Simulation summary

| Crystal | Theory | Remark | ΔE$_{seg}$ (reference: same defect in bulk TaN, negative = segregation favored) [eV] |
|---|---|---|---|
| interstitial Cu hopping along the (10-13) twin boundary in WC-type TaN | DFT-PBEsol | not checked against measurements | -5.32 |